First-principles data

According to LAK on r2SCAN geometries, an In atom (bonded to 6 O; 3.18 Å from the defect) at interstitial H (charge -1; as H on metal; nearest metals Ga at 1.6 Å, Ga at 2.3 Å, Ga at 2.4 Å, Ga at 2.9 Å and In at 3.2 Å) in non-crystalline In-Ga oxide of metal composition In:Ga = 1:5 (remark: such values missed their lab check, which had only other elements; a learned potential made the glass; usually not the lowest form at this charge) has a quadrupole coupling C_Q of ¹¹⁵In of 224 MHz.